BaSi2 in I41/amd, (110) surface, 6.6 Å film by r²SCAN+rVV10 → electronic density of states near the Fermi level (within about 0.2 eV) 0.405 states/eV per atom
FeCoSi4 in R-3m, neutral Fe-on-Co antisite, 24-atom cell, from the pure elements by GGA-PBE → formation energy 0.67 eV
vacancy-ordered double perovskite Cs2MoCl6 by GGA-PBE → lattice parameter a 10.61 Å, D_calc 3.196 g/cc, mean nearest-neighbour (NN) spacing 2.702 Å, minimum atomic pair distance r_min 2.400 Å [experiment: a = 10.27 Å (K2PtCl6 type, X-ray powder diffraction)]
monoclinic IrPtSi2 in P2_1/m, substitutional Ga impurity at the Si site (Ga_Si) (6-fold site), 25% Ga doping by LDA → electronic density of states near the Fermi level (within about 0.4 eV) 0.253 states/eV per atom